Relaxed structures from a DFT study of the step Hf(NMe2)4 → Hf(NMe2)3* + NMe2* on bare Al(111)

They can include metastable forms, forms that only their symmetry keeps from distorting, and reference structures, such as a clean host or a free molecule. Many lattices were held, and may come from another functional. Learned potentials proposed many of the starting structures, and made any amorphous part.

A slab (64 Al, 8 C, 24 H, 1 Hf and 4 N atoms), relaxed in r2SCAN+rVV10 with the first 32 atoms held:
101
Lattice="11.281 0 0 -5.6405 9.7696 0 0 0 23" pbc="T T F"
Al 0 1.628 4.75
Al 2.82 1.628 4.75
Al 5.641 1.628 4.75
Al 8.461 1.628 4.75
Al -1.41 4.071 4.75
Al 1.41 4.071 4.75
Al 4.23 4.071 4.75
Al 7.051 4.071 4.75
Al -2.82 6.513 4.75
Al 0 6.513 4.75
Al 2.82 6.513 4.75
Al 5.641 6.513 4.75
Al -4.23 8.956 4.75
Al -1.41 8.956 4.75
Al 1.41 8.956 4.75
Al 4.23 8.956 4.75
Al 1.41 0.814 7.053
Al 4.23 0.814 7.053
Al 7.051 0.814 7.053
Al 9.871 0.814 7.053
Al 0 3.257 7.053
Al 2.82 3.257 7.053
Al 5.64 3.257 7.053
Al 8.461 3.257 7.053
Al -1.41 5.699 7.053
Al 1.41 5.699 7.053
Al 4.23 5.699 7.053
Al 7.051 5.699 7.053
Al -2.82 8.141 7.053
Al 0 8.141 7.053
Al 2.82 8.141 7.053
Al 5.641 8.141 7.053
Al 4.218 2.45 9.333
Al -2.81 4.894 9.336
Al 2.787 4.867 9.337
Al 5.636 4.897 9.318
Al 1.415 7.33 9.331
Al 4.236 7.345 9.333
Al -0.003 0.014 9.357
Al 2.832 0 9.354
Al 8.461 0.025 9.398
Al 7.062 2.426 9.386
Al 9.852 2.426 9.388
Al 1.392 2.473 9.361
Al 0.02 4.862 9.359
Al -4.225 7.345 9.352
Al -1.405 7.363 9.364
Al -0.033 9.762 9.386
Al 2.793 1.654 11.59
Al 5.599 1.689 11.619
Al 4.208 4.096 11.596
Al 7.051 4.101 11.597
Al -2.794 6.543 11.646
Al 0.016 6.476 11.6
Al 2.843 6.493 11.587
Al 5.657 6.527 11.648
Al 1.439 8.912 11.614
Al -0.035 1.624 11.672
Al -1.415 4.044 11.651
Al -4.194 8.969 11.657
Al 4.256 8.953 11.68
Al 8.399 1.587 11.911
Al -1.342 9.009 12.18
Al 1.414 4.047 12.312
Hf 6.452 0.392 14.167
N 1.45 4.064 14.152
N -1.165 9.117 14.198
H 3.511 3.68 14.338
H 7.113 3.757 14.257
H 3.418 1.176 14.421
H -0.614 4.402 14.388
H -0.415 7.141 14.409
H 1.738 7.136 14.413
H -3.221 9.491 14.613
C 3.407 0.157 14.817
H -2.131 7.318 14.799
H 3.433 7.45 14.798
C -1.148 7.804 14.873
C 2.63 3.875 14.96
C 0.284 4.22 14.989
C 2.397 7.625 15.136
C 6.656 3.497 15.215
N 6.343 2.089 15.257
H 5.759 4.122 15.35
N 2.114 9.041 15.26
H 0.095 3.321 15.603
H 2.852 4.758 15.585
H 2.517 3.02 15.652
H 0.395 5.068 15.689
H 3.535 0.204 15.906
H -0.893 7.915 15.936
H 4.078 9.513 15.872
H 7.37 3.765 16.011
H 2.275 7.115 16.105
C 3.038 9.647 16.207
H 8.497 0.95 16.303
H 5.672 0.617 16.628
C 5.826 1.707 16.564
H 4.861 2.188 16.782
H 2.951 9.183 17.202
H 6.531 1.968 17.368

A slab (64 Al, 8 C, 24 H, 1 Hf and 4 N atoms), relaxed in rev-vdW-DF2 with the first 32 atoms held:
101
Lattice="11.281 0 0 -5.6405 9.7696 0 0 0 23" pbc="T T F"
Al 0 1.628 4.75
Al 2.82 1.628 4.75
Al 5.641 1.628 4.75
Al 8.461 1.628 4.75
Al -1.41 4.071 4.75
Al 1.41 4.071 4.75
Al 4.23 4.071 4.75
Al 7.051 4.071 4.75
Al -2.82 6.513 4.75
Al 0 6.513 4.75
Al 2.82 6.513 4.75
Al 5.641 6.513 4.75
Al -4.23 8.956 4.75
Al -1.41 8.956 4.75
Al 1.41 8.956 4.75
Al 4.23 8.956 4.75
Al 1.41 0.814 7.053
Al 4.23 0.814 7.053
Al 7.051 0.814 7.053
Al 9.871 0.814 7.053
Al 0 3.257 7.053
Al 2.82 3.257 7.053
Al 5.64 3.257 7.053
Al 8.461 3.257 7.053
Al -1.41 5.699 7.053
Al 1.41 5.699 7.053
Al 4.23 5.699 7.053
Al 7.051 5.699 7.053
Al -2.82 8.141 7.053
Al 0 8.141 7.053
Al 2.82 8.141 7.053
Al 5.641 8.141 7.053
Al 0.01 0.008 9.43
Al 4.231 2.442 9.422
Al 1.408 2.461 9.426
Al -2.797 4.888 9.405
Al 0.036 4.853 9.422
Al 2.813 4.858 9.402
Al 5.649 4.888 9.391
Al -4.211 7.339 9.436
Al -1.397 7.348 9.424
Al 1.432 7.321 9.402
Al 4.255 7.341 9.4
Al -2.808 9.765 9.418
Al 8.476 0.027 9.487
Al 7.07 2.418 9.467
Al 9.869 2.418 9.479
Al -0.029 9.755 9.464
Al 2.814 1.641 11.736
Al 7.09 4.08 11.731
Al 0.055 6.442 11.733
Al 2.869 6.458 11.714
Al 1.479 8.889 11.743
Al 0.014 1.609 11.822
Al 5.622 1.673 11.762
Al -1.356 4.025 11.803
Al 4.214 4.076 11.752
Al -2.742 6.53 11.791
Al 5.696 6.502 11.799
Al 4.303 8.932 11.826
Al -4.136 8.951 11.813
Al 8.453 1.565 12.135
Al -1.291 8.996 12.385
Al 1.444 4.029 12.582
Hf 6.558 0.412 14.327
H 7.195 3.779 14.355
N 1.459 4.038 14.429
N -1.062 9.103 14.402
H 1.875 7.183 14.519
H 3.489 1.156 14.613
H 3.55 3.801 14.606
H -0.637 4.226 14.621
H -0.285 7.122 14.575
H -3.129 9.446 14.846
H 3.589 7.489 14.896
C 3.504 0.136 15.03
H -2.013 7.279 14.989
C -1.025 7.778 15.06
C 2.649 3.894 15.239
C 0.265 4.097 15.246
C 2.548 7.663 15.25
C 6.778 3.53 15.345
N 6.46 2.12 15.42
N 2.268 9.082 15.399
H 5.883 4.167 15.511
H 0.125 3.167 15.845
H 2.598 2.99 15.89
H 2.802 4.763 15.917
H 0.3 4.943 15.969
H 4.251 9.555 15.982
H 3.649 0.202 16.125
H 7.534 3.81 16.11
H -0.76 7.876 16.132
H 2.432 7.132 16.22
C 3.207 9.683 16.339
H 8.663 0.992 16.45
C 5.969 1.76 16.748
H 5.807 0.665 16.834
H 5.004 2.256 16.983
H 3.139 9.204 17.339
H 6.699 2.034 17.538

A slab (64 Al, 8 C, 24 H, 1 Hf and 4 N atoms), relaxed in PBEsol with the first 32 atoms held:
101
Lattice="11.281 0 0 -5.6405 9.7696 0 0 0 23" pbc="T T F"
Al 0 1.628 4.75
Al 2.82 1.628 4.75
Al 5.641 1.628 4.75
Al 8.461 1.628 4.75
Al -1.41 4.071 4.75
Al 1.41 4.071 4.75
Al 4.23 4.071 4.75
Al 7.051 4.071 4.75
Al -2.82 6.513 4.75
Al 0 6.513 4.75
Al 2.82 6.513 4.75
Al 5.641 6.513 4.75
Al -4.23 8.956 4.75
Al -1.41 8.956 4.75
Al 1.41 8.956 4.75
Al 4.23 8.956 4.75
Al 1.41 0.814 7.053
Al 4.23 0.814 7.053
Al 7.051 0.814 7.053
Al 9.871 0.814 7.053
Al 0 3.257 7.053
Al 2.82 3.257 7.053
Al 5.64 3.257 7.053
Al 8.461 3.257 7.053
Al -1.41 5.699 7.053
Al 1.41 5.699 7.053
Al 4.23 5.699 7.053
Al 7.051 5.699 7.053
Al -2.82 8.141 7.053
Al 0 8.141 7.053
Al 2.82 8.141 7.053
Al 5.641 8.141 7.053
Al 0.004 0.01 9.396
Al 8.469 0.026 9.446
Al 4.229 2.444 9.38
Al 7.068 2.424 9.436
Al 9.859 2.423 9.433
Al 1.402 2.467 9.4
Al -2.802 4.891 9.381
Al 0.029 4.858 9.402
Al 2.8 4.86 9.374
Al 5.647 4.89 9.36
Al -4.216 7.342 9.393
Al 1.423 7.326 9.371
Al 4.244 7.343 9.366
Al -1.399 7.357 9.405
Al -2.806 9.768 9.39
Al -0.028 9.758 9.432
Al -0.015 1.613 11.738
Al 2.811 1.642 11.665
Al 5.617 1.68 11.7
Al -1.389 4.033 11.734
Al 4.219 4.084 11.673
Al 7.071 4.09 11.688
Al -2.77 6.535 11.723
Al 0.035 6.46 11.68
Al 2.856 6.476 11.65
Al 5.676 6.516 11.711
Al 1.46 8.901 11.688
Al 4.276 8.941 11.749
Al -4.168 8.959 11.731
Al 8.421 1.572 12.022
Al -1.316 9.003 12.258
Al 1.433 4.03 12.401
Hf 6.481 0.382 14.249
N 1.466 4.02 14.246
H 7.222 3.747 14.315
N -1.132 9.105 14.282
H 3.549 3.746 14.403
H -0.619 4.241 14.449
H 1.809 7.187 14.366
H 3.428 1.16 14.471
H -0.359 7.13 14.467
H -3.205 9.451 14.65
H -2.104 7.282 14.806
H 3.507 7.509 14.797
C 3.426 0.131 14.876
C -1.122 7.785 14.925
C 2.654 3.888 15.043
C 0.292 4.137 15.07
C 2.456 7.646 15.139
N 6.404 2.093 15.31
C 6.734 3.492 15.274
N 2.144 9.041 15.349
H 5.834 4.135 15.385
H 2.594 3.014 15.735
H 0.151 3.244 15.722
H 2.837 4.783 15.683
H 0.343 5.023 15.746
H 3.53 0.184 15.979
H -0.904 7.874 16.01
H 7.437 3.759 16.094
H 2.331 7.063 16.078
H 4.074 9.517 16.075
C 3.006 9.596 16.373
H 8.427 0.893 16.544
H 5.663 0.601 16.628
C 5.832 1.705 16.585
H 4.853 2.192 16.778
H 2.896 9.049 17.335
H 6.512 1.942 17.432
